DFT results

compound  case  functional  remark  energy of the transition state less that on the clean surface, both relative to the gas [eV]
reaction HCOOH* → HCO* + OH* on Ru(10-15) precovered with 2.2 tmm per nm²  1.35 nm² cell, tmm: trimethylenemethane  r2SCAN+rVV10//rev-vdW-DF2  the same calculation in rev-vdW-DF2 missed its lab check on clean surfaces' barriers; the layer has a lower arrangement that the search missed; counts from the reactant's rearranged layer; the search may have missed a lower arrangement of the layer  0.21